Computed values

We ran HISS on a thin (001)-oriented layer of AuBiO$_2$ (approximately 12 Å thick, indexed in the ordered unit cell, with Sb on the outermost Bi sites) and found that its theoretical smallest direct gap is 3.027 eV.
We ran hybrid DFT (HSE06) on KH$_2$N (P2$_1$2$_1$2) and found that its theoretical smallest direct gap is 3.769 eV.
When CdSn$_4$Te$_5$ (1 0 0) (I4/m) (film 14.8 angstroms in thickness) is calculated with hybrid DFT (HSE06) (remark: doubtful), the theoretical smallest direct gap is 0.831 eV.
We ran mBEEF on Sr$_2$In$_2$O$_5$ (1 0 0) (C2/m) (film 4.8 angstroms in thickness) and found that its theoretical smallest direct gap is 2.102 eV.
We ran HISS on the (11-20) surface of CaBi2O6 (P-31m) (5.5 Å film) and found that its theoretical smallest direct gap is 3.225 eV.
When KTl$_2$Br$_3$ (0 1 0) (Immm) (film 6.5 angstroms in thickness) is calculated with hybrid DFT (HSE06), the theoretical smallest direct gap is 4.157 eV.
When ordered ZrS$_{1.75}$Se$_{0.25}$ (Cm) is calculated with rVV10, the theoretical smallest direct gap is 0.698 eV.
We ran hybrid DFT (HSE06) on Hf$_2$RuPdBi$_2$ (0 1 0) (I$\bar{4}$2d) (film 9.0 angstroms in thickness) and found that its theoretical smallest direct gap is 0.155 eV.
We ran mTASK on AgZnGaTe$_3$ (0 1 0) (Cm) (film 10.8 angstroms in thickness) and found that its theoretical smallest direct gap is 2.150 eV.
We ran HISS on KAuCdS2 (P2/c) and found that its theoretical smallest direct gap is 3.854 eV and its hole mass (harmonic mean over directions) is 0.909 m_e.
We ran HISS on Ga$_2$AlB$_2$P$_5$ (0 1 0) (Cm) (film 7.1 angstroms in thickness) and found that its theoretical smallest direct gap is 2.105 eV.
When the (100) surface of Fr2VOF5 (I4mm) (9.5 Å film) is calculated with DFT (r2SCAN), the theoretical smallest direct gap is 2.951 eV.
We ran hybrid DFT (HSE06) on the (010) surface of CsK2Br3 (Immm) (3.4 Å film) and found that its theoretical smallest direct gap is 5.219 eV.
We ran DFT (r2SCAN) on In$_5$NP$_4$ (11$\bar{2}$0) (R3m) (film 6.1 angstroms in thickness) and found that its theoretical smallest direct gap is 1.008 eV.
We ran HSE12 on AlB$_3$N$_4$ (11$\bar{2}$0) (R3m) (film 5.4 angstroms in thickness) and found that its theoretical smallest direct gap is 4.856 eV.
We ran DFT (LDA) on Ag$_3$PSe$_4$ (1 0 0) (Pmn2$_1$) (film 15.7 angstroms in thickness) and found that its theoretical smallest direct gap is 0.784 eV.